## hydroxylated (1̄11) surface of monoclinic ZrO₂ with 4.5 bridging OH groups per nm², surface Zr atom (bonded to 6 O, and to N of the adsorbate; 1.7 Å below the adsorbate-free surface's top heavy atom) beside the adsorbed product of the step OH* + aniline → NHPh* + H2O, coverage 0.75 per nm²
r²SCAN on r²SCAN+rVV10 geometries results
remark: the product may have lower forms
ground-state q_Bader(Zr): 2.61 e
Bader charge on Zr in the core-hole state, including the charge of the hole: 2.62 e